Simulation summary

r²SCAN gives a dilute Si solute in Hf3Zn3N in Fd-3m (remark: it replaces Zn) a solution energy at the solubility limit of 0.65 eV and a solute misfit volume of -0.8 Å³ per solute atom.

r2SCAN+rVV10 predicts that an isolated As solute atom in cubic Eu3InO in Pm-3m (remark: it replaces In) has a solution energy at the solubility limit of 0.26 eV, a solute misfit volume of -10.9 Å³ per solute atom and an impurity magnetic moment of -0.2 μB.

r²SCAN predicts that a dilute Ru solute in SrCuSn2 in Cmcm (remark: it replaces Cu) has a solution energy at the solubility limit of 0.24 eV and a solute misfit volume of 0.9 Å³ per solute atom.

r²SCAN predicts that an isolated Al solute atom in C14 Laves phase TiFe2 in P63/mmc (remark: it replaces Fe) has a solution energy at the solubility limit of 0.10 eV and a solute misfit volume of 1.4 Å³ per solute atom.

r²SCAN predicts that a dilute Mn solute in Ni3Sn4 in C2/m (remark: it replaces Ni) has a solution energy at the solubility limit of 0.27 eV, a solute misfit volume of 7.7 Å³ per solute atom and an impurity magnetic moment of 3.5 μB.

r²SCAN predicts that an isolated Pt solute atom in cubic Ti7TaN8 in Fm-3m (remark: it replaces N) has a solution energy at the solubility limit of 4.97 eV and a solute misfit volume of 15.1 Å³ per solute atom.

r²SCAN gives an isolated Ba solute atom in tetragonal Ru4Al3B2 in P4/mmm (remark: it replaces Al) a solution energy at the solubility limit of 5.12 eV and a solute misfit volume of 18.2 Å³ per solute atom.

r²SCAN predicts that a dilute O solute on C's site in B13C2 in R-3m has a solution energy at the solubility limit of 1.49 eV and a solute misfit volume of -0.2 Å³ per solute atom.